Computed values

Q: What does HSE06-D3(BJ)//r2SCAN+rVV10 give for the reaction O-SiHMe(OEt)* + H2O → O-SiHMe(OH)* + EtOH (co-reactant's ligand exchange; following O-H* + SiHMe(OEt)2 → O-SiHMe(OEt)* + EtOH; the grafted Si is bonded to one O of the surface) on low-cristobalite SiO₂(101) carrying 4.9 single (Q³) SiOH groups per 100 Å² (in-plane supercell area of 1.63 nm²) (remark: r2SCAN+rVV10 missed its lab check on barriers; a higher saddle may lie on the way)?
A: The energy barrier relative to the adsorbed reactants is 1.31 eV, the E_TS relative to the separated reactants is 0.54 eV and the E(TS) − E(adsorbed products) is 1.32 eV.

Task: estimate the RPBE//r2SCAN+rVV10 result for the etch step (*Ge)GeH2(OH) + H2O(g) → *GeH + GeH2(OH)2(g) (H2O breaking the last Ge-Ge back bond) on Ge(111) surface with each topmost Ge atom bonded to one H atom (simulation cell of 1.25 nm²) (remark: r2SCAN+rVV10 missed its lab check on barriers).
Answer: activation barrier relative to the adsorbed reactants 1.39 eV, barrier height relative to the separated reactants 1.41 eV and E(TS) − E(adsorbed products) 1.16 eV